Simulation summary

With vdW-DF3-opt2, we obtain for a tetragonal intermetallic YPdBi2(100) slab (space group P4/nmm) (6.9 Å thick film) (remark: doubtful) a density of states within about 0.2 eV of the Fermi level of 0.696 states/eV per atom.
Calculations on monoclinic tantalum niobium arsenide (TaNbAs2) (space group Pc) with HISS yield a volume of 17.0 Å³ per atom.
With optB88-vdW, we obtain for tin incorporated on the copper sublattice (Sn_Cu) in tetragonal intermetallic Pt2CuAl (space group P4/mmm) (1 out of 8) a density of states within about 0.4 eV of the Fermi level of 0.233 states/eV per atom.
Calculations on an orthorhombic In4AlP4Sb(100) slab (space group Imm2) (8.4 Å thick film) with DFT-HSE06 yield a computed band gap of 1.24 eV.
With DFT-r2SCAN, we obtain for Ag substituting for Au in AuCu2 (space group P63/mmc) (8.33% Ag) a density of states within about 0.4 eV of the Fermi level of 0.302 states/eV per atom.
Calculations on the (001) surface of NaAsS2 (space group C2/c) (11.0 Å film) with rSCAN (remark: doubtful: it includes the strain energy of another functional's geometry) yield a surface energy of 0.14 J/m².
Calculations on tetragonal lanthanum copper phosphide (LaCu2P2) (space group P4/nmm) with PET-MAD-S 1.6 (machine-learned potential) yield an elastic constant C44 of 60.43 GPa, a Poisson's ratio (Hill average) of 0.324, a longitudinal speed of sound in a polycrystal of 4.740 km/s, a transverse speed of sound in a polycrystal of 2.419 km/s and an elastic Debye temperature of 315.7 K.
Calculations on the (101) face of tetragonal barium cobalt silicide (BaCo2Si2) (space group I4/mmm) (11.1 Å thick film) with DFT (LDA) yield a density of states within about 0.2 eV of the Fermi level of 0.519 states/eV per atom.
With DFT-PBEsol, we obtain for rhombohedral intermetallic SrCaRhGa (space group R3m) (remark: without LO-TO splitting) a top optical phonon of 232 cm⁻¹.
With r²SCAN+D3(BJ)-ATM, we obtain for selenium incorporated on the phosphorus sublattice (Se_P) (site 2 of 2) in orthorhombic magnesium phosphide (MgP2) (space group Pna21) (1 out of 16) a substitution energy of 0.69 eV.
With DFT-HSE06, we obtain for a hexagonal intermetallic YScPt(10-10) slab (space group P-62m) (12.2 Å thick film) (remark: doubtful: it includes the strain energy of another functional's geometry) a surface energy of 1.30 J/m².
Calculations on calcium incorporated on the strontium sublattice (Ca_Sr) (next to 4 Rh and 4 Si) in tetragonal Sr2Rh2GeSi (space group P4mm) (1 out of 8) with DFT-PBEsol yield a substitution energy of -0.06 eV.
With rev-vdW-DF2, we obtain for RuAg2O2F4 (space group C2/m) a volume of 14.6 Å³ per atom.
With TPSSh, we obtain for arsenic incorporated on the selenium sublattice (As_Se) (4-fold site) in monoclinic lanthanum selenide (LaSe2) (space group C2/m) (1 out of 20) a net spin moment of the cell of 1 μB and a largest spin moment on one atom of 0.325 μB.
With DFT-PBEsol, we obtain for orthorhombic intermetallic TiNb2Mo3 (space group Cmm2) a lowest optical phonon at the zone centre (negative if imaginary) of 65.14 cm⁻¹.
In the lab, Mg2SiO4 (Imma) shows a formation enthalpy of -2139 kJ/mol (wadsleyite, 298 K). Calculations on modified spinel Mg2SiO4 with DFT (LDA) (remark: doubtful: it includes the strain energy of another functional's geometry) yield an energy of formation of -3.20 eV per atom.